First-principles data

Within PBEsol on HSE06 geometries, a Ga monovacancy in gallium nitride (GaN) (charge 0, spin 3/2, about C3v symmetry, nucleus: Ga with 4 N at 1.92 to 1.95 Å, 1.92 Å from the atom with the most spin, mean of 3 alike) (remark: the isotropic part lacks core polarization) is found to have an isotropic hyperfine parameter a(⁶⁹Ga) of -25.8 MHz and an axial hyperfine coupling constant b of ⁶⁹Ga (with A∥ = a + 2b) of 1.11 MHz.